Computed values

Crystal	Case	Functional	Remark	Result
clean (110)-oriented InP surface	surface P atom (bonded to 3 In, and to W of the adsorbate; 0.3 Å below the adsorbate-free surface's top heavy atom) beside the adsorbed product of the step WF6 → WF5* + F*, surface coverage 0.68 nm⁻²	r2SCAN ΔSCF on r2SCAN+rVV10 geometries	its lab check passed, but had no case like this; the product may have lower forms; less sure, as electrons probably drifted into a level that the hole pulls down	P 2p3/2 core ionization energy (relative to the vacuum level of the surface with no adsorbate, calibrated using one experimental peak) 133.68 eV; P 2p3/2 binding energy shift relative to the substrate peak 0.36 eV; P 2p3/2 final-state shift vs. the substrate line 0.22 eV
half-monolayer (2×1) phase of O in triply coordinated sites on Mo(110)	P atom (in C4H10O3P; bonded to 3 O and C) of reacted BuPO3H2 (split into C4H10O3P (on Mo) and H (on O)), surface coverage 0.55 nm⁻²	PBEsol ΔSCF on r2SCAN+rVV10 geometries	its lab check passed, but had no case like this; other products may be lower	BE(P 2p3/2) relative to the Fermi edge with single-line experimental calibration 133.31 eV
monoclinic ZrO2(-111) hydroxylated to 4.5 bridged OH groups/nm²	P atom (bonded to 3 H, and to Zr of the surface) of intact adsorbed PH3, surface coverage 0.75 nm⁻²	HSE06 ΔSCF on r2SCAN+rVV10 geometries	its lab check passed, but had no case like this	P 2p3/2 core ionization energy (relative to the vacuum level of the surface with no adsorbate, calibrated using one experimental peak) 136.24 eV
clean monoclinic HfO2(001) surface	P atom (bonded to 3 H, and to Hf of the surface) of intact adsorbed PH3, surface coverage 0.95 nm⁻²	HSE06 ΔSCF on r2SCAN+rVV10 geometries	its lab check passed, but had no case like this; the surface is metastable, as it has a lower form	P 2p3/2 core ionization energy (relative to the vacuum level of the surface with no adsorbate, calibrated using one experimental peak) 137.08 eV